HISS predicts that an O vacancy near the interface of amorphous Al2O3 on amorphous SiO2 (2.6 Å into the amorphous Al2O3 from interface 1) (remark: one site in one model; a metastable level in HSE06; the glass itself may hold the carrier; the same calculation in HSE06 missed its lab check) has a Fermi level above the amorphous Al2O3 VBM at which charge states -1 and -2 have equal formation energy of 5.84 eV.
HSE06 gives In interstitial near the amorphous Al2O3/amorphous InGaZn4O7 interface (1.6 Å into amorphous InGaZn4O7 from interface 2, bonded to 5 O at charge +3 and to 4 O + 1 Zn at charge +1) (remark: one site in one model; one charge is only metastable; the glass itself may hold the carrier; includes a wider rearrangement of the stack; the defect moves or rebonds away from this site; not converged with the cell's size; its depth differs with its charge; this method missed its lab check) a Fermi level above the amorphous Al2O3 VBM at which charge states +3 and +1 have equal formation energy of 2.70 eV and a CTL (+3/+1) depth below the a-Al2O3 CBM of 2.74 eV.